Simulation summary

[PBEsol+DMFT] rhombohedral CoRhZr₂ (R3̄m, no. 166): computed E_g = 0.00 eV